Simulation summary

AM05 run on AgK5O2Se (space group P4/mmm, No. 123) finished: m_e* = 0.52 mₑ
TASK run on CdMg4S6Zn (space group P2/m, No. 10), pressure: 4 GPa finished: m_e* = 0.37 mₑ
PBEsol run on Cd2InO6Sb (space group R3, No. 146), uniaxial ε_[0001] = +2.25%, ε_⊥ = 0 finished: m_e* = 0.14 mₑ
vdW-DF-C09 run on Na2SiMoN4 (space group I-4), +3% biaxial strain in the (001) plane finished: m_e* = 1.22 mₑ
rVV10 run on C16H4Cl4N4 (space group P-1, No. 2) finished: m_e* = 4.01 mₑ
HSE06+D3 run on C6H5NO3 (space group P21/m, No. 11), pressure: 4 GPa finished: m_e* = 1.62 mₑ
r2SCAN run on AlH6Lu (space group R-3m, No. 166), pressure: 2 GPa finished: m_e* = 0.29 mₑ
MVS run on BaAgAsS4 (space group I-4) finished: m_e* = 3.32 mₑ
MS-B86bl run on C8H10N2O6 (space group P1, No. 1), pressure: 4.5 GPa (remark: doubtful) finished: m_e* = 3.76 mₑ
PBEsol+D3(BJ) run on C14N2H6SeS (space group P1, No. 1) finished: m_e* = 0.46 mₑ
PBEsol run on MnSe (space group R-3m) (remark: doubtful) finished: m_e* = 0.71 mₑ
PBEsol+U run on HgMg3S3Se (space group Amm2, No. 38) finished: m_e* = 0.17 mₑ